Calculated properties

[LC-ωPBE-D3(BJ)/SMD//B3LYP-D4 with no outer waters] aqueous conversion of [Zr(C2H5O2)(OH)3(H2O)] (distorted octahedral, singlet, ligand bound by 1 alcohol O and 1 alcohol OH, protonated at coordinated alcohol O) to [Zr(C2H5O2)(OH)3(H2O)2] (octahedral, singlet, ligand bound by 1 alcohol O, protonated at alcohol O), balanced by liquid water; ligand, in any protonation state: ethylene glycol (remark: not checked against measurements): ΔG° at 25 °C = 17.8 kJ/mol
[r²SCAN on r²SCAN+rVV10 geometries] bare, unpassivated (-111) surface of the monoclinic polymorph of ZrO2, adsorbed product of the step Hf(NEtMe)4 → Hf(NEtMe)3* + NEtMe*, adsorption density 0.75 nm⁻² (remark: the product may have lower forms): adsorbate-induced vacuum level shift relative to the adsorbate-free surface = -0.81 eV
[rev-vdW-DF2//r²SCAN+rVV10] W(110) (clean surface), reaction [CHO2]* + HfCl4 → Cl* + [CHO2]HfCl3* at a full inhibitor layer of HCOOH (bound by HCOOH → CHO2* + ½ H2; 7.4 per nm²), A = 1.48 nm² per cell (remark: not checked against measurements): reaction energy from the separated reactants to the adsorbed products = 0.51 eV
[scalar-relativistic r²SCAN] two-atom system of uncharged Si and Hg in free space, interaction energy as a fraction of the bare internuclear repulsion, lowest state identified (remark: not checked against measurements): screening function at an interatomic distance of 2 Å = 6.73e-05, screening function at an interatomic distance of 2.2 Å = -6.5e-05, screening function at an interatomic distance of 2.4 Å = -0.000115
[HSE06 on r²SCAN geometries] amorphous InGaZnO4 with a low mass density of 5.24 g cm⁻³, In atom (neighbours O at 2.15, 2.21, 2.25, 2.30 and 2.48 Å; H at 1.76 Å; nearest metal Zn at 2.91 Å; 1.76 Å from the defect) at an O vacancy holding two H (charge 0; as two H on metals; the missing O was bonded to 2 Ga and 1 Zn; nearest metals Ga at 1.7 Å, Ga at 1.9 Å, Zn at 3.4 Å, In at 3.9 Å and Ga at 4.1 Å) (remark: such values missed their lab check, which had only other elements; a learned potential made the glass; the sign means little, as η is near 1): C_Q(¹¹⁵In) = -315 MHz, quadrupolar asymmetry parameter η_Q = 0.96
[LAK on r²SCAN geometries] amorphous In-Ga-Zn-O (In:Ga:Zn = 2:2:1), Zn atom (neighbours O at 1.92, 1.94, 1.97 and 1.99 Å; nearest metal Ga at 3.16 Å; 2.46 Å from the defect) at interstitial H (charge +1; as a hydroxyl; nearest metals Zn at 2.5 Å, Zn at 2.7 Å, Ga at 2.8 Å, In at 2.8 Å and In at 2.9 Å) (remark: such values missed their lab check; a learned potential made the glass): C_Q (e²qQ/h) of ⁶⁷Zn = -12.9 MHz, quadrupolar asymmetry parameter η_Q = 0.80
[scalar-relativistic MP2] two-atom system of uncharged Zn and Hf in free space, lowest electronic state found, relative to the separated-atom limit (remark: not checked against measurements; lacks spin-orbit coupling, which matters here): energy relative to the separated atoms at R = 1 Å = 154.4 eV, energy relative to the separated atoms at R = 1.1 Å = 97.09 eV, energy relative to the separated atoms at R = 1.2 Å = 61.72 eV, energy relative to the separated atoms at R = 1.3 Å = 39.89 eV, energy relative to the separated atoms at R = 1.4 Å = 26.26 eV, energy relative to the separated atoms at R = 1.5 Å = 17.74 eV
[r2SCAN] Mo (molybdenum) [Im-3m, #229], antimony on a molybdenum site at a coherent twin boundary (CTB) on (112): Bader charge of Sb at the site nearest the fault plane = -0.51 e, nearest-neighbor distance of Sb on the site nearest the fault plane = 2.792 Å, Bader charge of Sb far from the fault = -0.50 e, shortest bond length of Sb in the bulk-like region away from the fault = 2.794 Å, defect relaxation volume away from the fault, in the bulk-like region = 3.9 Å3